Computed values

The recoil ejection of HfBr from the surface of amorphous HfO₂ with 6.7 OH per 100 Å², then with 1.7 OH per 100 Å² replaced by Br (16.45 eV kick of the HfBr group as a whole away from the surface along its normal, attached through 5 Hf-O bonds, Hf 2.58 Å below the topmost atom, 1.19 nm² cell at 0 K, one trajectory, fragment = kicked atoms with any co-departing ligands, minus dropped ones) was studied in r2SCAN molecular dynamics (remark: may be off, as the trajectory didn't conserve energy well; a learned potential made the glass), where its surface-normal kinetic energy of the escaping fragment at 172.28 fs equals 1.57 eV, its surface-normal kinetic energy of the escaping fragment at 223.28 fs equals 1.12 eV, its surface-normal kinetic energy of the escaping fragment at 271.28 fs equals 1.65 eV and its surface-normal kinetic energy of the escaping fragment at 323.1 fs equals 0.99 eV.